low-density amorphous InGaZnO4 (5.24 g/cm³) with an O vacancy, structure 3, 168 atoms per cell, E_F = E_C, μ = ½E(O2)
functional: HSE06 (relaxed in HSE06)
remark: a learned potential made the glass; not checked against measurements; corrected for the glass's own relaxation
lowest formation energy plus long-range migration barrier (charge +2): 3.79 eV